DFT results

According to PET-OMat-S (machine-learned potential), a (010)-oriented Al2B3P5 surface [Cm] (film 5.1 angstroms in thickness) has a surface energy γ of 1.05 J m-2.